crystal & system & method & remark & result \\
\hline
N-decorated regular Si-Si bond near the SiO$_{2}$/Si(001) interface & 0.2 Å into the a-SiO$_{2}$ from interface 2 & DFT-HSE06 & one site in one model; its rebonding leaves an atom further out short of a bond; this method missed its lab check & thermodynamic charge-state transition energy (0/-1) from the top of the silicon valence band 1.03 eV \\
an O vacancy near the interface of HfO2/SiO2 on Si(001) (model 2) & 3.1 Å into the amorphous HfO2 from interface 3, the second interface of SiO2 with HfO2, at a site bonded to 3 Hf & DFT-HSE06 & one site in one model; a nearby site is lower; a lower state of another sort isn't counted; includes a wider rearrangement of the stack; not converged with the cell's size; a lower structure may be missing; this method missed its lab check & thermodynamic charge-state transition energy (+2/+1) from the top of the silicon valence band 0.66 eV; E$_{CBM}$(Si) − ε(+2/+1) 0.46 eV; E$_{t}$ − E$_{v}$ (+2/+1), a-HfO$_{2}$ 3.63 eV; (+2/+1) charge transition level below the CBM of amorphous HfO$_{2}$ 1.92 eV; E$_{t}$ − E$_{v}$ (+2/+1), a-SiO$_{2}$ 4.25 eV; (+2/+1) charge transition level below the CBM of amorphous SiO$_{2}$ 3.22 eV \\
interstitial H near the interface of HfO2 on Si(001) & 0.2 Å into the Si from interface 1, the upper (001) face of Si against HfO2, bonded to 1 O at charge +1, bonded to 2 Hf at charge -1 & DFT-HSE06 & one site in one model; a metastable level; its rebonding leaves an atom further out short of a bond; its depth differs with its charge; this method missed its lab check & thermodynamic charge-state transition energy (0/-1) from the top of the silicon valence band 0.16 eV; E$_{CBM}$(Si) − ε(0/-1) 0.97 eV; E$_{t}$ − E$_{v}$ (0/-1), a-HfO$_{2}$ 2.33 eV; (0/-1) charge transition level below the CBM of amorphous HfO$_{2}$ 3.22 eV \\